Calculated properties

WC predicts that cubic PbZnSi [F$\bar{4}$3m] has an energy of mixing from Zn2Si and Pb2Si in the Fm-3m structure of 161.8 meV/atom.
TM gives cubic Pb$_3$Zn$_5$Si$_4$ [P$\bar{4}$3m] (remark: doubtful: the cell and its end members may not have kept one structure) an energy of mixing from Zn2Si and Pb2Si in the Fm-3m structure of 165.5 meV/atom.